decomposition of surface-bound SiHF₃ to surface-bound SiHF₂ and fluorine adatom on Ru(0001) by RPBE//rev-vdW-DF2 (remark: not checked against measurements) → energy change of the surface reaction, each species adsorbed on its own -0.26 eV
bare m-HfO₂(1̄11) with adsorbed AlCl₃, molecular adsorption, coverage 0.76 nm⁻² by RPA@PBEsol//r2SCAN+rVV10 (remark: not checked against measurements; counts from the monomer, though the vapour can be largely dimers) → adsorption energy E_ads (negative = exothermic) -3.37 eV